Simulation summary

Task: estimate the RPBE result for the Σ9 (221)[11̄0] STGB in fcc Al (remark: not checked against measurements).
Answer: work of separation 1.27 J/m²

Task: estimate the r²SCAN + one-dimensional multiphonon theory with HSE06 coupling result for Hᵢ in 2H-aluminium nitride (net spin 1 μB at charge 0 and 0 μB at charge -1) (remark: one charge is never the lowest (negative U); other routes probably dominate; such values missed their lab check badly, and real capture can be far faster).
Answer: direct multiphonon capture cross-section at 300 K (hole capture at charge -1) 8.5e-18 cm²